MACE-MPA-0+D3(BJ) (machine-learned potential) run on ordered YTa₀.₅Nb₀.₅O₄ (space group C222, #21) (remark: doubtful: the cell and its end members may not have kept one structure) finished: enthalpy of mixing ΔH_mix from the I4̄m2 end members YNbO₄ and YTaO₄ = -0.524 meV/atom